Simulation summary

HSE06 on r2SCAN+rVV10 geometries gives Sc-substituted wurtzite GaN (8.33% cation-site substitution) (biaxially strained (-2%) (0001) film, single Ga₄₄Sc₄N₄₈ SQS, coherent polarization reversal through the layered hexagonal phase) a calculated energy band gap (at the transition state) of 3.36 eV.

transition-state theory with Eckart tunneling on CCSD(T)//ωB97X-D3(BJ) predicts that Al(CH₃)₃ + OH → Al(CH₂)(CH₃)₂ + H₂O (abstraction, gas phase) (remark: this method's rates of abstraction were about tenfold off measurements; in ωB97M-V at 300 °C it's limited by collisions, so only an upper bound; overstated, as the saddle lies below the reactants; the pair may be trapped as a complex) has a common logarithm of the high-pressure limiting rate coefficient in cm³ molecule⁻¹ s⁻¹ at 100 °C of -9.2, a common logarithm of the high-pressure limiting rate coefficient in cm³ molecule⁻¹ s⁻¹ at 200 °C of -9.2, a common logarithm of the high-pressure limiting rate coefficient in cm³ molecule⁻¹ s⁻¹ at 300 °C of -9.1 and a common logarithm of the high-pressure limiting rate coefficient in cm³ molecule⁻¹ s⁻¹ at 400 °C of -9.1.

r2SCAN+rVV10 on rescaled r2SCAN geometries gives F bound to a monovacancy in copper (space group Fm3̄m) (fluorine uptake from HF with H₂ evolution, at a site bordered by 12 Cu, counting the cost of creating the vacancy) (remark: not checked against measurements; it has a very soft mode at the vacancy, so its vibrations are rough) a solution energy including r2SCAN zero-point energy of 1.99 eV.

r2SCAN-D4//ωB97X-D3(BJ) gives the gas-phase dissociative ionization e⁻ + C2H5 → CH3CH + H⁺ + 2 e⁻ (parent molecule: ethyl radical) (remark: not checked against measurements; a ground state's spin is unsure) a thermochemical onset at 0 K of 18.05 eV.

HSE predicts that substitutional Bi in silicon-I (chemical potentials referenced to the elemental phases) (remark: not checked against measurements) has a formation energy ΔE_f with the Fermi level at the center of the bandgap of 1.37 eV, a most stable charge state with the Fermi level at midgap of 1 e and a charge-state +1 formation energy (E_F at the VB maximum) of 0.80 eV.

B3LYP-D4/C-PCM gives the aqueous cleavage of the Si-O bond of Si(OSiH3)F2-OSiH3 (a cluster model of SiO2) by water (helped by H2SO4) (3 further explicit waters, etchant at 1 mol/L, its parts already together, associative path) (remark: this method missed its lab check) a Gibbs free energy rise ΔG (25 °C, between the two barrier-defining points of ωB97M-V) of 61.2 kJ mol⁻¹.

r²SCAN gives an O monovacancy complexed with O-site N in IGZO (space group P2/m) (row-ordered Ga/Zn, charge state -1, at two O sites, one coordinated by 2 Ga (1.88–2.15 Å) and 2 Zn (1.97 Å), the other by 2 Ga (1.90 Å) and 2 Zn (1.99–2.34 Å)) (remark: such values missed their lab check) an initial-state O 1s BE shift vs. pristine bulk (one atom, 3.5 Å from defect center) of -0.12 eV, an initial-state O 1s BE shift vs. pristine bulk (one atom, 4.0 Å from defect center) of -0.43 eV, an initial-state ΔE_B(O 1s), defective minus perfect crystal, for a single atom 4.1 Å from the defect centre (lower signed value of 2 site types there) of -0.46 eV and an oxygen 1s initial-state chemical shift in binding energy, referenced to the perfect lattice and averaged over the 2 atoms in the higher-valued of 2 distinct sets lying 4.1 Å from the centre of the defect of -0.32 eV.

rev-vdW-DF2 predicts that the CH₃ adlayer on the Si-terminated C49-TiSi₂(021) surface (a < c < b) (supercell area of 1.36 nm²) (remark: the surface itself rearranges; at best metastable in rev-vdW-DF2; may be far too high, as forms that rebuild the surface were set aside) has a WF at 9.6 per nm² of 3.69 eV, a Δq_Bader per adsorbate (mean, negative for electron gain) at 9.6 nm⁻² of -0.68 e, a WF at 11.1 per nm² of 3.54 eV, a Δq_Bader per adsorbate (mean, negative for electron gain) at 11.1 nm⁻² of -0.70 e, a WF at 11.8 per nm² of 3.54 eV and a Δq_Bader per adsorbate (mean, negative for electron gain) at 11.8 nm⁻² of -0.67 e.

PBE0-D3(BJ) on r2SCAN+rVV10 geometries predicts that the reaction Si-O + HF → Si-F + H-O of one molecule with one Si-O bond in Si₃₂C₁₆O₄₈H₃₂ supercell representing OSG (SiCOH) with one CH₂ bridge per three oxygen bridges (one typical bond, r = 1.63 Å, θ(Si–O–Si) = 128°, nearest neighbors of attacked Si: 4 O, of leaving O: 2 Si) (remark: the glass is a bond-switching model) has a calculated E_LUMO − E_HOMO at Γ for the starting cell without the molecule of 7.17 eV, a calculated E_g (supercell, Γ, pre-reaction complex) of 7.16 eV, a calculated supercell bandgap at the Γ point in the transition state of 7.12 eV and a calculated cell bandgap at the Γ point after the reaction of 7.12 eV.

scalar-relativistic PBE0 predicts that an isolated Ga⁰–Re⁰ atom pair (lowest state identified, spin-unrestricted SCF) (remark: unlike r2SCAN's) has an excess of α over β electrons at an interatomic distance of 1.2 Å of 0.00.

optB86b-vdW predicts that parallel-stacked bilayer MoS₂ in AbA BcB registry (anion sites in capitals, lowest plane first, at a biaxial strain of +2%) (remark: not checked against measurements) has a potential step ΔV (upper minus lower vacuum) of -66.0 mV, an interlayer shear frequency ω_S in the rigid-layer model of 22.6 cm^-1, an interlayer breathing mode frequency in the rigid-layer approximation of 37.0 cm^-1, a VB splitting at K (top two bands) of 71 meV and an average electrostatic potential at the top-layer atoms relative to the bottom-layer atoms of -64.5 mV.

a collision-limit estimate on PBE0-D3(BJ) gives the gas-phase reaction Ru(hfac)2 → Ru(hfac) + hfac (hfac: hexafluoroacetylacetonato) (remark: not checked against measurements; a ground state's spin is unsure) an upper-limit estimate of log10(k_∞ / s⁻¹) at T = 200 °C of -28.0, an upper-limit estimate of log10(k_∞ / s⁻¹) at T = 300 °C of -19.2 and an upper-limit estimate of log10(k_∞ / s⁻¹) at T = 400 °C of -13.1.

r2SCAN with HSE06 band edges gives a Ta interstitial in CuAu-ordered Ga₀.₅Al₀.₅As (space group P4̄m2) (alloy with ordered site occupancies) (remark: a lower state may be missing; a charge may not be stable) a lowest charge state that is stable of -1 e.

PBE0-D3(BJ)//ωB97X-D3(BJ) predicts that the gas-phase protolysis MoO2Cl2 + CH3CH(CH3)OH → MoO2(CH3CH(CH3)O)Cl + HCl (remark: the same calculation in ωB97M-V missed its lab check on transition metals' reaction enthalpies) has a reaction enthalpy ΔH_r (298 K) of -2.5 kJ mol⁻¹.

CCSD(T)//PBE0-D3(BJ) gives the gas-phase reaction SnH3(nPr) → SnH2 + C3H8 (remark: not checked against measurements) a one-step enthalpy of the transition state relative to the reactants at 298 K of 213.8 kJ mol⁻¹.

transition-state theory with Eckart tunneling on PBE0-D3(BJ)//ωB97X-D3(BJ) predicts that the oxidative addition reaction IrCl(CO)₃ + NH₃ → IrH(NH₂)Cl(CO)₃ in the gas phase (remark: the same calculation in ωB97M-V missed its lab check on rates; may be far slower at low pressure) has a common logarithm of the high-pressure limiting rate coefficient in cm³ molecule⁻¹ s⁻¹ at 100 °C of -35.8, a common logarithm of the high-pressure limiting rate coefficient in cm³ molecule⁻¹ s⁻¹ at 200 °C of -31.2, a common logarithm of the high-pressure limiting rate coefficient in cm³ molecule⁻¹ s⁻¹ at 300 °C of -28.0 and a common logarithm of the high-pressure limiting rate coefficient in cm³ molecule⁻¹ s⁻¹ at 400 °C of -25.8.